First-principles data

## Mg4N6NbTa in Cm, No. 8, +0.8% (100) biaxial strain
PET-OMAD-S (machine-learned potential) results
volume per atom: 13.3 Å³ per atom

## CaCd5 in P6/mmm, No. 191
DFT (PBEsol) results
density of states within about 0.2 eV of the Fermi energy: 0.375 states/eV per atom
intraband plasma frequency ωp (isotropic average): 5.666 eV
basal-plane Drude plasma energy ħω_p: 5.355 eV
ωp ∥ c: 6.243 eV
ρ × λ (directional average): 14.29 10⁻¹⁶ Ω m²
ρ0λ within the basal plane: 15.01 10⁻¹⁶ Ω m²

## CuMo3 in Cmmm, No. 65, in the V3Cu lattice
DFT (PBEsol) results
density of states within about 0.2 eV of the Fermi energy: 0.526 states/eV per atom
Fermi velocity averaged over the Fermi surface: 7.309 10⁵ m/s

## CaTlSeCl in R3m
SCAN+rVV10 results
volume per atom: 29.4 Å³ per atom

## AsCl5Fr2 in I4mm, No. 107
PET-MAD-S 1.6 (machine-learned potential) results
elastic tensor component C44: 9.66 GPa
Voigt-Reuss-Hill Poisson ratio ν_VRH: 0.223
longitudinal acoustic velocity (polycrystalline average): 2.618 km/s
shear sound speed (polycrystalline): 1.563 km/s
θD from the mean sound velocity: 158.0 K

## AlGaS4Sr in P4/nbm, No. 125
PET-OMat-S (machine-learned potential) results
remark: without LO-TO splitting
highest optical phonon frequency at Γ: 469 cm^-1

## TiIr in Cmmm, +1.5% biaxial strain in the (001) plane, other dimensions held
r2SCAN meta-GGA results
lowest zone-centre optic mode frequency (negative when imaginary): 94.95 cm^-1

## CdMgSSe2TeZn2 in Pm, No. 6
PBEsol+D3(BJ) results
heat of formation: -0.66 eV per atom

## CuSr2 in Fm-3m, No. 225
rev-vdW-DF2 results
remark: doubtful: the average over energy may be far from the value at the Fermi level itself, and can even change the other way
density of states within about 0.2 eV of the Fermi energy: 1.059 states/eV per atom

## L12 Ni3Pt
DFT-LDA results
net spin moment: 0.52 μB/atom
measured: saturation moment per atom = 0.415 μB (Cu3Au type, 0 K, ordered state)

## NiAs-type NbS in P63/mmc, -2% uniaxial strain along [1-100]
DFT-LDA results
remark: without LO-TO splitting
highest optical phonon frequency at Γ: 410 cm^-1

## MoS3TaTe in P3m1, No. 156
r²SCAN+SOC results
remark: doubtful: a missing or small moment may come from starting with too little spin, or none
net spin moment: 0.00 μB/atom

## GeSi2 in Imma, +1% uniaxial strain along [010]
HSE06 hybrid DFT results
calculated E_gap: 1.00 eV

## K2O6SnW in Fm-3m, No. 225
r2SCAN meta-GGA results
heat of formation: -2.19 eV per atom

## BaLa2Se5Zn in I4/mcm, No. 140, in the BaLa2ZnS5 lattice
DFT (PBEsol) results
remark: doubtful
ε∞ (isotropic average): 9.345
long-wavelength refractive index n∞ averaged over polarisation directions: 3.057

## CsNaZnS2 in C2/c
SevenNet-0 (machine-learned potential) results
volume per atom: 27.1 Å³ per atom

## GeHKO2 in Cmcm, No. 63
HSE06 hybrid DFT results
calculated E_gap: 5.00 eV

## chalcopyrite LISe in I-42d, No. 122
DFT (PBEsol) results
volume per atom: 25.8 Å³ per atom

## Ag4In3La2Zn in Amm2, No. 38, sheared by +6.75% between the [100] and [010] axes
DFT (PBEsol) results
density of states within about 0.2 eV of the Fermi energy: 0.655 states/eV per atom
E_strain: 9.238 meV/atom
shear stress component: 1.859 GPa

## Mg3Pd4Al2 in P-3m1
DFT-LDA results
density of states within about 0.2 eV of the Fermi energy: 0.367 states/eV per atom

## AgInNi4 in Cmmm, No. 65
HSE06 hybrid DFT results
density of states within about 0.2 eV of the Fermi energy: 0.518 states/eV per atom
Hill-averaged shear modulus GH: 49.26 GPa
modulus of elasticity (Hill average): 133.6 GPa
Voigt-Reuss-Hill Poisson ratio ν_VRH: 0.356
longitudinal acoustic velocity (polycrystalline average): 4.765 km/s
shear sound speed (polycrystalline): 2.254 km/s

## Mg3Se4Zn in I-42m, No. 121
DSH results
calculated min. direct gap: 4.059 eV

## SSiY2 in I41/amd, No. 141
r2SCAN meta-GGA results
volume per atom: 23.3 Å³ per atom

## Al2PoS4 in I4/m, No. 87
r²SCAN+D3(BJ) results
hole eff. mass (directional harmonic avg.): 0.992 m_0

## HLiPt in P4/mmm, No. 123
r2SCAN meta-GGA results
density: 11.07 g/cc
mean NN distance: 1.967 angstrom
cell length a: 2.775 angstrom
c-axis length: 3.956 angstrom
average distance from the Pt site to its 4 nearest neighbors: 1.962 angstrom

## Ca2CdSe3 in Immm, No. 71
r2SCAN meta-GGA results
remark: without LO-TO splitting
highest optical phonon frequency at Γ: 280 cm^-1

## Mo3PtRh2 in P-6m2, No. 187, in the Mo3Rh2Ni lattice
r2SCAN meta-GGA results
mean NN distance: 2.678 angstrom
average distance from the Pt site to its 12 nearest neighbors: 2.733 angstrom

## FrRbKNaOBr2 in Imm2
r2SCAN meta-GGA results
ω_max(Γ) of the simulation cell: 317.2 cm^-1
excess enthalpy over a mechanical mixture of I4mm FrRbK2OBr2 and I4mm FrRbNa2OBr2: -3.955 meV/atom

## STe4Zn5 in Imm2, No. 44
HSE06 hybrid DFT results
electron band mass: 0.14 m_0

## VW4 in R-3m
PET-OMAD-S (machine-learned potential) results
volume per atom: 15.2 Å³ per atom

## Al3MoTi4 in I4/mmm, No. 139
PET-OMat-S (machine-learned potential) results
remark: without LO-TO splitting
highest optical phonon frequency at Γ: 335 cm^-1

## rhombohedral antimony tritelluride
rVV10 results
lowest zone-centre optic mode frequency (negative when imaginary): 45.56 cm^-1